Calculated properties

1. Sn3PtS7Se in R3m: GGA-PBE (remark: doubtful: it includes the strain energy of another functional's geometry) energy of formation -0.37 eV per atom
2. ZnSnAl4O8 in C2/m: GGA-PBE (remark: doubtful: it includes the strain energy of another functional's geometry) energy of formation -2.17 eV per atom
3. Zn4SnSeTe4 in P4mm: GGA-PBE energy of formation -0.03 eV per atom
4. In2ScAlO4 in P-3m1: r2SCAN meta-GGA energy of formation -2.50 eV per atom
5. cubic NaMn7O12: PBE+U energy of formation -1.95 eV per atom
6. wurtzite GaSb, started as wurtzite: PET-MAD-S 1.6 (machine-learned potential) energy of formation -0.22 eV per atom [lab value: GaSb (F-43m): formation enthalpy -41.8 kJ/mol, or -0.217 eV/atom (298 K)]
7. Cd2InAl3O8 in Cm: SCAN (remark: doubtful: it includes the strain energy of another functional's geometry) energy of formation -2.39 eV per atom
8. ordered Ge0.2Si0.8C in P3m1: r2SCAN meta-GGA energy of formation -0.21 eV per atom
9. ordered Ga0.5Al0.5As in P3m1: GGA-PBE energy of formation -0.41 eV per atom
10. WBiBr in P-6m2: SevenNet-0 (machine-learned potential) (remark: doubtful: it includes the strain energy of another functional's geometry) energy of formation 0.36 eV per atom
11. MgPbO2 in P4mm: rev-vdW-DF2 energy of formation -1.85 eV per atom
12. ordered AlSb0.5P0.5 in R3m: MACE-MPA-0+D3(BJ) (machine-learned potential) energy of formation -0.26 eV per atom
13. Ta2WAl9 in Fmmm: MACE-MPA-0 (machine-learned potential) energy of formation -0.28 eV per atom
14. PtPdTe4 in P2/m: rev-vdW-DF2 energy of formation -0.35 eV per atom
15. Cr3Te4 in C2/m, spins ferromagnetic: GGA-PBE (remark: doubtful: it includes the strain energy of another functional's geometry) energy of formation -0.25 eV per atom
16. AgAsBr4 in R-3m: PET-MAD-S 1.6 (machine-learned potential) (remark: doubtful: it includes the strain energy of another functional's geometry) energy of formation -0.26 eV per atom
17. GaP in R-3m: GGA-PBE energy of formation -0.29 eV per atom [lab value: GaP (cubic, F-43m): formation enthalpy -102.5 kJ/mol (298 K)]
18. ZrMoPBr in Pmm2: PET-OMAD-S (machine-learned potential) (remark: doubtful: it includes the strain energy of another functional's geometry) energy of formation -0.61 eV per atom
19. RuCoNiGe6 in P3m1: SevenNet-l3i5 (machine-learned potential) energy of formation -0.19 eV per atom
20. Na3TaSe4 in I-43m: PET-OMat-S (machine-learned potential) energy of formation -0.98 eV per atom
21. HfTi2VO8 in P-4m2: LAK (remark: doubtful: it includes the strain energy of another functional's geometry) energy of formation -3.32 eV per atom
22. Ta2TiRuO8 in P2/m: GGA-PBE energy of formation -2.41 eV per atom
23. ScGe2GaTe5 in P3m1: rev-vdW-DF2 energy of formation -0.42 eV per atom
24. ordered Ga0.5In0.5Sb in P3m1: DFT-LDA energy of formation -0.07 eV per atom